compound, theory, remark, pressure in the simulation cell [GPa]
"amorphous SiC (atomic ratio Si:C = 5:95, ρ = 3.450 g/cm³)", r2SCAN+rVV10, a learned potential made the glass; the glass is under strong stress, 18.1